Calculated properties

formula	case	theory	remark	result
α-cristobalite SiO2(101) with 4.9 single silanols per nm²	reaction O-SiMe3* + GaMe3 → O-GaMe2* + SiMe4 (inhibitor's displacement; following O-H* + SiMe3(NMe2) → O-SiMe3* + HNMe2; the grafted Si is bonded to one O of the surface), 1.63 nm² cell	HSE06-D3(BJ)//r2SCAN+rVV10	not checked against measurements	ΔE‡ (from the adsorbed state) 2.71 eV; transition-state energy relative to the separated reactants 1.82 eV; activation energy of the reverse reaction starting from the adsorbed products 2.25 eV; Ea,overall incl. desorption (largest energy increase from any state to a later one) 2.71 eV
one Zn atom on free-standing monolayer 1H-WS2 with two neighbouring S vacancies in the upper face	at the transition state for passing through	r2SCAN+rVV10	-	structural deformation energy of the sheet 5.51 eV